Calculations on a surface O atom (bonded to Si, and to Si of the adsorbate; level with the adsorbate-free surface's top heavy atom) beside the adsorbed product of the step O-H* + SiH3(NiPr2) → O-SiH3* + HNiPr2 on 4H-SiC(0001) surface with one OH bonded to each topmost Si atom (1.02 nm⁻² coverage) with r2SCAN on r2SCAN+rVV10 geometries (remark: an idealized termination; the product may have lower forms) yield a ground-state Bader charge of O of -1.65 e and a Bader charge of O with the core hole (hole charge included) of -0.94 e.